Task: estimate the r2SCAN+rVV10//rev-vdW-DF2 result for RuO(C6H6)* → RuO* + C6H6* on Ru(10-15) (remark: the same calculation in rev-vdW-DF2 missed its lab check; a bond is so stretched that an adsorbate may be little more than its pieces).
Answer: E_TS − E_IS, with the adsorbed reactant as initial state 0.30 eV

Task: estimate the optB88-vdW//rev-vdW-DF2 result for C2H4_ad → 2 CH2_ad on Mo(321) (remark: the same calculation in rev-vdW-DF2 missed its lab check).
Answer: E_TS − E_IS, with the adsorbed reactant as initial state 0.80 eV and transition-state energy relative to the gas-phase reactant -0.81 eV